Calculated properties

perovskite KTaO3, (110) film at -2% biaxial strain, space group Cmmm, pseudocubic axes a ≤ b by LDA (remark: not checked against measurements) → lattice parameter a 3.946 Å, cell parameter along the b axis 3.946 Å, unit-cell dimension c 3.878 Å, formula unit volume Vfu 60.36 Å^3, mean bridging-anion bond angle between neighbouring octahedra 180.0 deg, greatest deviation of any interaxial angle from 90° 2.0 deg
amorphous In-Ga-Zn oxide (In:Ga:Zn = 10:1:1), O atom (neighbours Ga at 1.84 Å (which has 4 O), In at 2.02 Å (6 O), In at 2.10 Å (6 O); 2.98 Å from the defect) at an O vacancy (charge 0; the missing O was bonded to 2 Ga and 1 Zn; nearest metals Ga at 1.5 Å, Ga at 1.7 Å, Zn at 2.1 Å, Ga at 3.2 Å and In at 3.5 Å) by HSE06 ΔSCF on r2SCAN geometries (remark: not checked against measurements; a learned potential made the glass; it may ionize in a larger cell) → oxygen 1s core-level binding energy minus its mean value in the film without defects -0.40 eV
gaseous Co(CO)(NO)(SMe2), name: carbonyl(dimethyl sulfide)(nitrosyl)cobalt by binary-encounter-Bethe (BEB) theory on G0W0 levels//ωB97X-D3(BJ) (remark: not checked against measurements; spin-contaminated) → total electron ionization (EI) cross-section maximum 20.5 Å², energy of the electron-impact ionisation cross-section maximum 87 eV
OH-terminated SiO₂(101) (α-cristobalite, single silanols, 4.9 OH nm⁻²), etch step (*NH)2(*O)SiF + H(g) → (*NH)2SiHF + *O• (H• breaking the Si-O back bond, from the Si side; NH in place of two of the site's O neighbours), in-plane cell area of 1.63 nm² by r2SCAN+rVV10 (remark: not checked against measurements) → ΔE_ads prior to reaction (< 0 when bound) -0.11 eV, relative energy of the product (separated reactants = 0) 1.99 eV
H-covered InN(000-1), reaction AlCl3(g) + H* → AlCl2* + HCl(g) (exchange with a surface group; the molecule's Cl atom bonds to the surface group's H atom, and the rest of the molecule stays on the surface) at a surface N atom, H on three top atoms in four, 1.30 nm² cell by r2SCAN+rVV10 (remark: not checked against measurements) → adsorption energy of the reactant before it reacts (negative values mean binding) -3.79 eV, overall reaction energy, from separated reactants to separated products -0.51 eV, pre-desorption reaction energy, from separated reactants to adsorbed products -0.92 eV, product desorption energy 0.41 eV
polar o-ZrO₂ co-doped on the cation sublattice with Ba (3.12%) and Nb (6.25%), stress-free, single Zr₂₉Nb₂BaO₆₄ special quasirandom structure, collective polarization reversal through the nonpolar tetragonal intermediate by r²SCAN (remark: not checked against measurements) → polarization switching barrier 34.7 meV per formula unit, E_reversed − E_initial (dopants fixed in place) -6.8 meV per formula unit, Psp (half the switching charge along c) 50.8 μC cm⁻²
Ru (ruthenium) (Fm3̄m, cubic), under (110)[11̄0] shear, all other stress components relaxed by r²SCAN (remark: past the first instability in r2SCAN) → shortest Ru–Ru bond length at peak stress among bonds present in the unstrained crystal 2.55 Å, largest separation of initially neighboring ruthenium atoms at the highest stress reached 2.90 Å
bare cubic TaN(100), distorted, C atom (bonded to 2 H and 2 C; 3.0 Å above the adsorbate-free surface's top heavy atom) of intact adsorbed BuSH, coverage 0.65 per nm² by r2SCAN ΔSCF on r2SCAN+rVV10 geometries (remark: not checked against measurements; the thin slab distorts; the surface is metastable, as it has a lower form; the slab is probably too thin, so it may be 0.4 eV off; the hole is probably overscreened in this small cell) → core-level C 1s binding-energy shift (relative to C bonded to 2 H and 2 C in gaseous BuSH, 1.52 and 1.53 Å from its heavy neighbours, after adding the adsorbate-free surface's work function) -1.24 eV, final-state (screening) part of the C 1s shift (relative to C bonded to 2 H and 2 C in gaseous BuSH, 1.52 and 1.53 Å from its heavy neighbours, after adding the adsorbate-free surface's work function) -1.96 eV
bare Rh(111), band of the in-plane vibration of H bonded to three Rh (the higher in wavenumber of 2 such; one mode per cell) at the reacting site before the step OMe* + H* → MeOH (earlier: MeOH dissociates at a bond to H), 1.0 nm² cell by GGA-PBEsol (remark: not checked against measurements) → per-cell infrared absorption intensity for light polarized normal to the surface 0.0 km/mol
reaction Ru(EtCp)2* → Ru(EtCp)* + (EtCp)* on Al-terminated RuAl(100) precovered with 14.9 Al per nm², A = 1.61 nm² by harmonic transition-state theory on rev-vdW-DF2 (remark: this method missed its lab check on clean surfaces' barriers; the barrier may be too high, as the path starts above the reactants' lowest state; the layer is metastable; the path may rise further; only an estimate, as no saddle converged; may be too fast, as any rise to the separated fragments isn't counted) → 200 °C forward rate constant, log10(k/s⁻¹) -14.9, 300 °C forward rate constant, log10(k/s⁻¹) -9.9, 400 °C forward rate constant, log10(k/s⁻¹) -6.5, common logarithm of the reaction probability per molecule striking the surface from the gas at 300 °C -19.2
a-La₂Si₂O₇, one Kr atom, closest guest–host pair Kr···O at 2.85 Å, in one cell's bottleneck centred 1.67 Å from the nearest atom of the glass without the guest by r2SCAN+rVV10 (remark: a learned potential made the glass; bonds of the glass change; a lower path may be missing; the top is approximate, as no saddle converged) → jump distance 1.0 Å, greatest start-to-end displacement of an atom of the glass matrix in the activated hop 1.6 Å, activation energy for that single hop out of the shallower well (coarser computational settings) 0.32 eV, single-hop migration barrier from the deeper site (coarser settings) 0.36 eV
H at the symmetric Σ9 (221)[11̄0] tilt GB in Ir (fcc), interstitial site, solute coverage 1.13 atoms/nm² by r2SCAN + Landauer transport (remark: this method missed its lab check on pure metals' clean boundaries; may not be converged) → solute-induced increase in specific grain boundary resistance 0.012 fΩ m², AR 0.647 fΩ m², R̄ 55.9 %, G/A (Landauer) 0.8638 ×10¹⁵ S/m²